tetragonal La2O (P4/mmm) by r²SCAN+rVV10 → density 7.16 g/cm³, energy above competing phases 30 meV/atom, cohesive energy 5.83 eV/atom, states at Fermi level 0.97 per eV per atom
orthorhombic Na2HgS2 (Cmce) by r2SCAN meta-GGA → density 4.07 g/cm³, energy above competing phases 19 meV/atom, cohesive energy 2.61 eV/atom
tetragonal La4Ni4Ga4H (I-42m), no spin by r2SCAN meta-GGA → density 6.86 g/cm³, cohesive energy 4.25 eV/atom, states at Fermi level 0.965 per eV per atom
orthorhombic CrZrO5 (Pnma) by r2SCAN meta-GGA → density 2.95 g/cm³, energy above competing phases 24 meV/atom, cohesive energy 5.90 eV/atom
Ca2MnCr2VO8 (Pc) by r²SCAN+U → density 4.75 g/cm³, energy above competing phases 36 meV/atom
monoclinic Ta41Sb8Se8 (C2) by r2SCAN meta-GGA → density 12.91 g/cm³, cohesive energy 6.68 eV/atom, states at Fermi level 0.603 per eV per atom
triclinic Li3Zn2Al7Sb4Te8 (P1) by r²SCAN+rVV10 → density 4.39 g/cm³, cohesive energy 3.30 eV/atom
CeTi14Sn4TcO40 (P1) by r2SCAN meta-GGA → density 5.07 g/cm³, energy above competing phases 49 meV/atom, cohesive energy 6.30 eV/atom
rhombohedral Zr8B5AsN4 (R-3m) by r2SCAN meta-GGA → density 6.78 g/cm³, energy above competing phases 78 meV/atom, cohesive energy 6.87 eV/atom, states at Fermi level 0.26 per eV per atom
orthorhombic Ca3InAs3 (Pnma) by r²SCAN+rVV10 → density 4.27 g/cm³, energy above competing phases -13 meV/atom, cohesive energy 3.83 eV/atom
triclinic FeNi3Si2P10 (P-1) by r2SCAN meta-GGA → density 4.22 g/cm³, energy above competing phases 50 meV/atom, cohesive energy 4.20 eV/atom, states at Fermi level 0.11 per eV per atom
rhombohedral Rb3CaIO6 (R-3c) by r2SCAN meta-GGA → density 4.28 g/cm³, energy above competing phases -33 meV/atom, cohesive energy 3.69 eV/atom
monoclinic Zn2Si5O12 (P2) by r2SCAN meta-GGA → density 3.02 g/cm³, energy above competing phases 56 meV/atom, cohesive energy 5.86 eV/atom
orthorhombic CeTm2Co (Pnma) by r2SCAN meta-GGA → density 8.98 g/cm³, energy above competing phases -37 meV/atom, states at Fermi level 1.19 per eV per atom
rhombohedral LiRhSeS (R3m) by r2SCAN meta-GGA → density 5.33 g/cm³, energy above competing phases 52 meV/atom, cohesive energy 3.99 eV/atom
orthorhombic Au2SiS3 (Fmmm) by r²SCAN+rVV10 → density 5.06 g/cm³, energy above competing phases 55 meV/atom, cohesive energy 3.96 eV/atom
rhombohedral LiCeZn7Co15S32 (R3m) by r2SCAN meta-GGA → density 4.62 g/cm³, cohesive energy 3.94 eV/atom
ZnBeAlPN4 (Pc) by r2SCAN meta-GGA → density 4.17 g/cm³, energy above competing phases -19 meV/atom, cohesive energy 5.00 eV/atom
rhombohedral PbZn6Pd7F42 (R-3) by DFT (PBEsol) → density 4.99 g/cm³, energy above competing phases 12 meV/atom
hexagonal TaC (P63/mmc) by DFT (PBEsol) → density 13.91 g/cm³, energy above competing phases 372 meV/atom, states at Fermi level 0.40 per eV per atom [expt.: TaC (NaCl type, Fm-3m): density = 14.5 g/cm³ (X-ray density)]
tetragonal CsSc4FePtTe2 (P4/mmm) by r2SCAN meta-GGA → density 5.55 g/cm³, energy above competing phases 80 meV/atom, cohesive energy 4.48 eV/atom, states at Fermi level 0.34 per eV per atom
Sr4CaSi3 (I4/mcm) by r2SCAN meta-GGA → density 3.14 g/cm³, energy above competing phases 10 meV/atom, cohesive energy 3.42 eV/atom, states at Fermi level 0.15 per eV per atom
InGaAs2 (Pna21) by r2SCAN meta-GGA → density 5.45 g/cm³, energy above competing phases 17 meV/atom, cohesive energy 3.15 eV/atom
rhombohedral Sc2S3 (R-3m) by r²SCAN+D4 → density 2.89 g/cm³, energy above competing phases 76 meV/atom [expt.: Sc2S3 (orthorhombic, Fddd): density = 2.91 g/cm³ (298 K)]